DFT results

gas-phase oxidative addition Pt(CH3)2(cod) + NH3 → PtH(CH3)2(NH2)(cod), cod: 1,5-cyclooctadiene
functional: transition-state theory with Eckart tunneling on PBE0-D3(BJ)//ωB97X-D3(BJ)
remark: the same calculation in ωB97M-V missed its lab check on rates; may be far slower at low pressure
log10 k_HPL at 100 °C (k in cm³/molecule/s): -41.9
log10 k_HPL at 200 °C (k in cm³/molecule/s): -35.9
log10 k_HPL at 300 °C (k in cm³/molecule/s): -32.0
log10 k_HPL at 400 °C (k in cm³/molecule/s): -29.2